{"formula": "SrMgAl2", "sg": "Cmcm", "xc": "r2SCAN", "wavelength (dip in reflectance) [nm]": 510, "reflectance (dip in reflectance) [%]": 59}
{"formula": "CrAgTl₂S₄", "sg": "C2/c", "xc": "r2SCAN+rVV10", "sizes of spin moments (with spin-orbit coupling, Cr) [μB]": 1.25, "net spin moment (with spin-orbit coupling) [μB per formula unit]": 1.00}
{"formula": "AuRu₄Hf₅", "sg": "P4/mmm", "xc": "r2SCAN", "reflectance (450 nm) [%]": 42, "reflectance (550 nm) [%]": 47, "reflectance (633 nm) [%]": 52, "reflectance (650 nm) [%]": 53}
{"formula": "RhZr₄Mg", "sg": "P4/mmm", "xc": "r2SCAN", "absorption of a small sphere in water (400 to 700 nm) [μm²/μm³]": 15, "absorption of a small sphere in water (700 to 1350 nm) [μm²/μm³]": 4.2}
{"formula": "NiTe₄O₁₂", "sg": "P1", "xc": "r2SCAN+U", "mean electron mass [m_e]": 0.90}
{"formula": "potassium octafluorotantalate (K₃TaF₈)", "sg": "P6₃mc", "xc": "r2SCAN shifted to the HSE06 gap", "refractive index at long wavelengths": 1.48, "electronic permittivity": 2.18, "refractive index at 589 nm": 1.48, "birefringence at long wavelengths": 0.007, "birefringence at 589 nm": 0.007, "Abbe number": 84}
{"formula": "Li4RhIrO6", "sg": "C2", "xc": "r2SCAN", "volume [Å³/atom]": 9.0}
{"formula": "Zn₂Mg₃Y₂", "sg": "C2/m", "xc": "r2SCAN", "bulk modulus [GPa]": 50}
{"formula": "CaPd2Bi3", "sg": "Pmc21", "xc": "r2SCAN+rVV10", "energy of formation [eV/atom]": -0.47}
{"formula": "SnZr₄MgC₂", "sg": "P6̄m2", "xc": "r2SCAN", "field gradient Vzz (Mg) [×10²¹ V/m²]": -2.36, "field gradient's asymmetry (Mg)": 0.00, "quadrupole coupling size (Mg) [MHz]": 11.3, "highest NQR line (Mg) [MHz]": 3.40, "field gradient Vzz (Sn) [×10²¹ V/m²]": -32.5, "field gradient's asymmetry (Sn)": 0.00}
{"formula": "double perovskite IrInSr₂O₆", "xc": "r2SCAN", "electron density of states mass [m_e]": 3.5, "effective density of conduction states at 300 K [per cm³]": 1.6e+20, "distance to the next conduction band of its spin [eV]": 0.00, "hole mass [m_e]": 7.3, "hole density of states mass [m_e]": 8.1, "effective density of valence states at 300 K [per cm³]": 5.7e+20}
{"formula": "yttrium nickelate (YNiO₃)", "sg": "R3̄c", "xc": "HSE06", "calculated gap of one spin [eV]": 4.01}